DFT results

Experimentally, CaCl2·4H2O (P-1) has a density of 1.83 g/cm³ (triclinic). Within r²SCAN+rVV10, ghiaraite (CaCl₂·4H₂O) is found to have an energy above the ground-state hull of 0.0 meV/atom, a cohesive energy of 3.77 eV per atom and a crystal density of 1.96 g/cm³.
Within r²SCAN+rVV10, triclinic C₁₅H₁₃Cl₂CoN₅S (space group P-1) is found to have an energy above the ground-state hull of 321 meV/atom, a cohesive energy of 4.89 eV per atom and a crystal density of 1.62 g/cm³.